Calculated properties

We ran r2SCAN+rVV10 on a short-circuited VN(001)/PbTiO₃(001)/VN(001) heterostructure with PbTiO₃ in the tetragonal P4mm phase (16 cation planes thick, ending in TiO2 below and PbO above, rock-salt VN strained to fit the film, abrupt single-domain model, polarized away from the top interface, planes counted from the interface that the polarization points away from) (remark: not checked against measurements; the electrode is strained by up to 5.3%) and found that its mean cation Bader charge in cation plane 13 is 1.42 e, its mean cation Bader charge in cation plane 14 is 2.27 e, its mean cation Bader charge in cation plane 15 is 1.44 e and its mean cation Bader charge in cation plane 16 is 1.99 e.